Calculations on the B interstitial in HfC (space group Fm-3m) (under 1 bar each of B2H6 and H2, if no compound forms) with PBEsol on rescaled r2SCAN geometries (remark: not checked against measurements) yield a log₁₀ solubility of B (B/host atomic ratio) at 100 °C of -30.0, a log₁₀ solubility of B (B/host atomic ratio) at 400 °C of -14.2 and a log₁₀ solubility of B (B/host atomic ratio) at 800 °C of -6.7.
Calculations on the B interstitial in Nb (space group Im-3m) (under 1 bar each of B2H6 and H2, if no compound forms) with r2SCAN+rVV10 on rescaled r2SCAN geometries (remark: the same calculation in r2SCAN missed its lab check on heats of solution; beyond the dilute limit, so only a formal value) yield a log₁₀ solubility of B (B/host atomic ratio) at 100 °C of 8.3, a log₁₀ solubility of B (B/host atomic ratio) at 400 °C of 7.1 and a log₁₀ solubility of B (B/host atomic ratio) at 800 °C of 6.7.
Calculations on the B interstitial in ZrSi2 (space group Cmcm) (B takes a site of Si and pushes that atom out, under 1 bar each of B2H6 and H2, if no compound forms) with r2SCAN (remark: not checked against measurements) yield a log₁₀ solubility of B (B/host atomic ratio) at 100 °C of -26.9, a log₁₀ solubility of B (B/host atomic ratio) at 400 °C of -12.7 and a log₁₀ solubility of B (B/host atomic ratio) at 800 °C of -6.0.